Task: estimate the r²SCAN result for Sc2In4O9 [P-3c1].
Answer: shear modulus 73 GPa and Young's modulus 192 GPa

Q: What does r²SCAN give for ZnCu<sub>2</sub>GeTeS<sub>3</sub> [Cm]?
A: The shear modulus is 33 GPa and the Young's modulus is 86 GPa.

Task: estimate the r²SCAN result for Al<sub>4</sub>CaSrO<sub>8</sub> [Imm2].
Answer: shear modulus 54 GPa and Young's modulus 137 GPa

Q: What does r2SCAN+D4 give for C<sub>2</sub>H<sub>6</sub>Te<sub>2</sub> [C2/c]?
A: The shear modulus is 5 GPa and the Young's modulus is 14 GPa.